Calculated properties

compound, space group, system, method, result
ordered Si0.5Ge0.5, "P-3m1, No. 164", +2% biaxial strain in the (0001) plane, GFN1-xTB (tight binding), "energy relative to the unstrained cell 9.172 meV/atom; mean in-plane stress, positive in tension 3.077 GPa"
rutile GeO2, P42/mnm, "-3.6% biaxial strain in the (001) plane, other dimensions held", SCAN, "energy relative to the unstrained cell 50.09 meV/atom; mean in-plane stress, positive in tension -25.20 GPa"
InGaO3 II, -, +1.6% uniaxial strain along [0001], PBEsol, "energy relative to the unstrained cell 1.569 meV/atom; uniaxial stress, positive in tension 3.147 GPa"
Ag, Fm-3m, "+1.5% biaxial strain in the (001) plane, other dimensions held", SevenNet-l3i5 (machine-learned potential), "energy relative to the unstrained cell 4.685 meV/atom; mean in-plane stress, positive in tension 2.655 GPa"